First-principles data

r²SCAN-D4//ωB97X-D3(BJ) run on the gas-phase dissociation RuOF4 → RuF4 + O (remark: not checked against measurements) finished: bond dissociation energy D_0 = 3.79 eV
HSE06 (relaxed in HSE06) run on a-InGaZnO (In:Ga:Zn = 4:1:1) with one O atom replaced by F, at an O site with original In–O bond lengths of 2.12, 2.15, 2.17 and 2.20 Å (remark: a learned potential made the glass; not checked against measurements; one site in one model) finished: O-vacancy filling reaction energy vs. ½F2 (q_empty = 0, q_filled = +1, E_F at CBM, favorable below zero) = -4.46 eV, O-vacancy filling reaction energy vs. ½F2 (q_empty = +2, q_filled = +1, E_F at CBM, favorable below zero) = -3.35 eV
r2SCAN meta-GGA run on amorphous form of InGaZnO4, Zn atom (bonded to 4 O; 3.39 Å from the defect) at an O vacancy holding one H (charge -1; as H on metal; the missing O was bonded to 3 In and 1 Zn; nearest metals Zn at 1.5 Å, Zn at 1.7 Å, Zn at 1.8 Å, Zn at 2.4 Å and Zn at 3.2 Å) (remark: such values missed their lab check; a learned potential made the glass; metals trap two of the electrons, and in HSE06 such forms are almost never as stable as charge +1; includes a lasting rearrangement of the glass) finished: ⁶⁷Zn quadrupolar coupling constant C_Q = -19.2 MHz, quadrupolar asymmetry parameter η_Q = 0.88
HSE06 hybrid DFT run on two adjacent Se vacancies across the layer in suspended single-layer 1T-SnSe2 (remark: depends on the cell's size; not checked against measurements) finished: E_bind (neutral pair from neutral constituents, > 0 is attractive) = 1.01 eV